Computed values

compound, system, theory, remark, result
Pca2_1 Hf0.5Zr0.5O2(111) ferroelectric capacitor with Pt(111) electrodes under short-circuit boundary conditions, "6 cation planes thick, ordered alloy, fcc Pt strained to fit the film, abrupt single-domain model, polarization counted from cubic fluorite, polarized from bottom to top, with one O vacancy in the outermost layer at the top interface, one per 45 Å², neutral cell", RPBE on r2SCAN+rVV10 geometries, not checked against measurements; an electrode reconstructed, "energy of vacancy formation (uncorrected, O2 reservoir at 0 K) 2.10 eV"
zero-bias junction of FE Hf0.5Zr0.5O2(001) (Pca2_1) with Ti-terminated TiN(111) on both sides, "8 cation planes thick, ordered alloy, rock-salt TiN strained to fit the film, abrupt single-domain model, polarization counted from cubic fluorite, polarized from bottom to top, with one O vacancy between cation planes 4 and 5 from the bottom, on a site that is threefold in the bulk, one per 79 Å², neutral cell", spin-polarized r2SCAN+rVV10 on geometries relaxed without spin, not checked against measurements; the film became distorted at an interface, "energy of vacancy formation (uncorrected, O2 reservoir at 0 K) 6.90 eV"
zero-bias junction of FE Hf0.5Zr0.5O2(001) (Pca2_1) with Ta-terminated TaN(111) on both sides, "8 cation planes thick, ordered alloy, rock-salt TaN strained to fit the film, abrupt single-domain model, polarization counted from cubic fluorite, polarized from bottom to top, with one O vacancy in the outermost layer at the top interface, one per 79 Å², neutral cell", PBEsol on r2SCAN+rVV10 geometries, not checked against measurements; an electrode reconstructed, "energy of vacancy formation (uncorrected, O2 reservoir at 0 K) 4.31 eV"
a shorted capacitor of polar (Pca21) Hf0.5Zr0.5O2 (001) between Mo(110) electrodes, "8 cation planes thick, ordered alloy, bcc Mo strained to fit the film, abrupt single-domain model, polarization counted from cubic fluorite, polarized from bottom to top, with one O vacancy between cation planes 6 and 7 from the bottom, on a site that is fourfold in the bulk, one per 79 Å², neutral cell", r2SCAN+rVV10, not checked against measurements, "energy of vacancy formation (uncorrected, O2 reservoir at 0 K) 6.29 eV; number of electrons donated by the defect to the bottom electrode's own atoms (Bader analysis) 0.01; number of electrons donated by the defect to the top electrode's own atoms (Bader analysis) -0.02"
a shorted capacitor of polar (Pca21) Hf0.5Zr0.5O2 (111) between Rh(111) electrodes, "6 cation planes thick, ordered alloy, fcc Rh strained to fit the film, abrupt single-domain model, polarization counted from cubic fluorite, polarized from bottom to top, with one O vacancy just above cation plane 1 from the bottom (by its place in the cubic fluorite), on a site that is fourfold in the bulk, one per 45 Å², neutral cell", PBEsol on r2SCAN+rVV10 geometries, not checked against measurements, "energy of vacancy formation (uncorrected, O2 reservoir at 0 K) 3.84 eV"
zero-bias junction of FE Hf0.5Zr0.5O2(001) (Pca2_1) with O-terminated RuO2(100) on both sides, "8 cation planes thick, ordered alloy, rutile RuO2 strained to fit the film, abrupt single-domain model, polarization counted from cubic fluorite, polarized from bottom to top, with one O vacancy in the outermost layer at the bottom interface, one per 79 Å², neutral cell", LDA on r2SCAN+rVV10 geometries, not checked against measurements; an energy is sensitive to spin; the film became distorted at an interface, "energy of vacancy formation (uncorrected, O2 reservoir at 0 K) 2.36 eV"
shorted metal-ferroelectric-metal structure of Pca2_1 Hf0.5Zr0.5O2(111) with Ru(0001) as top and bottom electrodes, "6 cation planes thick, ordered alloy, hcp Ru strained to fit the film, abrupt single-domain model, polarization counted from cubic fluorite, polarized from bottom to top, with one O vacancy just above cation plane 1 from the bottom (by its place in the cubic fluorite), on a site that is fourfold in the bulk, one per 45 Å², neutral cell", PBEsol with a finer k-mesh on r2SCAN+rVV10 geometries, not checked against measurements, "energy of vacancy formation (uncorrected, O2 reservoir at 0 K) 4.53 eV"
shorted metal-ferroelectric-metal structure of Pca2_1 Hf0.5Zr0.5O2(001) with Ir(110) as top and bottom electrodes, "8 cation planes thick, ordered alloy, fcc Ir strained to fit the film, abrupt single-domain model, polarization counted from cubic fluorite, polarized from bottom to top, with one O vacancy in the outermost layer at the bottom interface, one per 79 Å², neutral cell", RPBE on r2SCAN+rVV10 geometries, not checked against measurements, "energy of vacancy formation (uncorrected, O2 reservoir at 0 K) 2.61 eV"
a shorted capacitor of wurtzite Al0.67Sc0.33N (0001) between Si-ended NiSi2(111) electrodes, "8 cation planes thick, ordered alloy with zigzag chains of the rarer cation, fluorite-type NiSi2 strained to fit the film, abrupt single-domain model, polarized from bottom to top, with one N vacancy in the outermost layer at the bottom interface, one per 83 Å², neutral cell", r2SCAN+rVV10, not checked against measurements, "energy of vacancy formation (uncorrected, N2 reservoir at 0 K) 2.78 eV; number of electrons donated by the defect to the bottom electrode's own atoms (Bader analysis) 0.83; number of electrons donated by the defect to the top electrode's own atoms (Bader analysis) 0.01"
a shorted capacitor of polar (Pca21) ZrO2 (111) between Ru(0001) electrodes, "6 cation planes thick, hcp Ru strained to fit the film, abrupt single-domain model, polarization counted from cubic fluorite, polarized from bottom to top, with one O vacancy in the outermost layer at the top interface, one per 46 Å², neutral cell", r2SCAN+rVV10, not checked against measurements, "energy of vacancy formation (uncorrected, O2 reservoir at 0 K) 4.12 eV; number of electrons donated by the defect to the bottom electrode's own atoms (Bader analysis) 0.03; number of electrons donated by the defect to the top electrode's own atoms (Bader analysis) 0.78"